First-principles data

* Sc3AgAu2Al3 (P31c): PET-OMAD-S (machine-learned potential) (remark: doubtful) energy of mixing from ScAuAl and ScAgAl in the P-62c structure 5.324 meV/atom
* Sc6Ag5AuAl6 (P3): rMS-RPBEl (remark: doubtful: it includes the strain energy of another functional's geometry) energy of mixing from ScAuAl and ScAgAl in the P-62c structure -1.154 meV/atom